Simulation summary

With DFT-r2SCAN, we obtain for the point defect Hf<sub>Al</sub> in purple plague (Fm-3m, #225) a Hf Bader charge of 1.74 e, a local magnetic moment on Hf of 0 μB, a V<sub>rel</sub> of 9.0 Å3, a shortest hafnium-gold distance of 2.67 Å and a shortest hafnium-aluminum distance of 3.05 Å.